Simulation summary

[PBEsol+DMFT at 600 K with a fixed double counting, paramagnetic, with an assumed rate for phonons] CoNiCu2 (space group P-6m2), double counting: fixed, bands: pbesol, kelvin: 600 (remark: sensitive to the assumed scattering): Seebeck coefficient S of the paramagnetic phase at T = 600 K from DMFT = -31 μV/K
[r2SCAN+DMFT at 600 K with a fixed double counting, paramagnetic, with an assumed rate for phonons] Al4Ga4Fe17V7 (space group No. 107) (remark: sensitive to the assumed scattering): Seebeck coefficient S of the paramagnetic phase at T = 600 K from DMFT = 41 μV/K